According to r²SCAN, Rb2PdO2 (I4/mmm) has a volume of 23.8 Å³ per atom.
At the r²SCAN level, Ti₂SnO₅ (No. 14) shows a volume of 12.9 Å³ per atom.